{"compound": "chalcopyrite CuGaS2", "space_group": "I-42d", "method": "GGA-PBEsol", "unit-cell edge length a [Å]": 5.283, "lattice parameter c [Å]": 10.48, "mass density [g/cm³]": 4.482, "⟨dNN⟩ [Å]": 2.276, "lab value": "a = 5.36 Å (298 K), density = 4.35 g/cm³ (chalcopyrite)"}